First-principles data

According to SevenNet-l3i5 (machine-learned potential), HfSi2O6 [C222] has a ΔHf of -2.96 eV atom⁻¹. According to DFT-PBE, Ga4Sb3As [P-43m] has a ΔHf of -0.19 eV atom⁻¹. According to DFT-PBE, InGa3O6 [R3] has a ΔHf of -1.73 eV atom⁻¹. At the DFT-PBEsol level, Hf2Au [I4/mmm] shows a ΔHf of -0.46 eV atom⁻¹. According to PET-OMat-S (machine-learned potential), Al4Nb3C6 [R-3m] has a ΔHf of -0.27 eV atom⁻¹. According to DFT-PBE, HfVO4 [I-4m2] has a ΔHf of -2.84 eV atom⁻¹. According to revPBE+D3(BJ), Bi2SSeTe [R3m] (R3m-type order, 50% pairs of dissimilar atoms) (remark: doubtful: it includes the strain energy of another functional's geometry) has a ΔHf of -0.41 eV atom⁻¹. According to DFT-PBEsol, VSiC2 [P3m1] has a ΔHf of -0.01 eV atom⁻¹. According to DFT-PBEsol, PtSn3P2 [P1] has a ΔHf of -0.27 eV atom⁻¹. According to DFT (r2SCAN), TiNbGe2Si2 [C2] has a ΔHf of -0.42 eV atom⁻¹. According to rev-vdW-DF2, SrZrBi2 [R-3m] (remark: doubtful: it includes the strain energy of another functional's geometry) has a ΔHf of -0.62 eV atom⁻¹. According to DFT-PBEsol, TaNb4N5 [P-6m2] has a ΔHf of -1.38 eV atom⁻¹. At the MS2 level, AlGa2PAs2 [Imm2] (remark: doubtful: it includes the strain energy of another functional's geometry) shows a ΔHf of -0.46 eV atom⁻¹. At the DFT-PBE level, Ta2I [C2/m] (remark: doubtful: it includes the strain energy of another functional's geometry) shows a ΔHf of 0.50 eV atom⁻¹. At the DFT-PBEsol level, PbSrHf2O6 [P4mm] shows a ΔHf of -2.97 eV atom⁻¹. At the revTPSS level, ZrPdTe4 [P2/m] (remark: doubtful: it includes the strain energy of another functional's geometry) shows a ΔHf of -0.51 eV atom⁻¹.